{"formula": "Ba2Sc6Te9", "sg": "P-62m", "xc": "r²SCAN", "modulus of rigidity (G) [GPa]": 23, "Young's modulus [GPa]": 59}
{"formula": "monoclinic Sc6SbSe3", "sg": "P21/m", "xc": "r²SCAN", "modulus of rigidity (G) [GPa]": 34, "Young's modulus [GPa]": 87}